| crystal | system | method | distance between the chlorine solute and its closest nickel neighbor [Å] | distance between the chlorine solute and its closest silicon neighbor [Å] | Voronoi polyhedral volume of the Cl solute atom [Å^3] |
|---|---|---|---|---|---|
| Cl substitution for Si at the (111) TB in MnP-type NiSi | site of lowest segregation energy, one solute atom per 1.14 nm² | r²SCAN | 2.25 | 2.92 | 14.3 |